Simulation summary

| Formula | Case | Theory | Remark | Result |
|---|---|---|---|---|
| Sn on Ga's site near the interface of amorphous Al2O3 on amorphous InGaZnO4 | 0.6 Å into the amorphous InGaZnO4 from interface 1 | TASK | one site in one model; shallow levels aren't counted | stable charge across the gap of amorphous InGaZnO4 1 e |
| thermal atomic layer deposition of Ir on Ir(111) using IrCl3, HI and H2, pulsed in that order | doses: 10 Pa for 2 s then 100 Pa for 10 s then 100 Pa for 10 s, with 5 s purges | a mean-field microkinetic model on RPBE//rev-vdW-DF2 (worse than guessing on published processes) | this model missed its lab check; unlimited, CVD-like growth from an endless supply of gas | net Ir growth per cycle (300 °C) 20 atoms/nm²; net Ir growth per cycle (400 °C) 960 atoms/nm² |